{"compound": "ordered WTe1.5S0.5", "system": "nanosheet", "method": "hybrid DFT (HSE06)", "remark": "doubtful", "ionization energy [eV]": 5.4}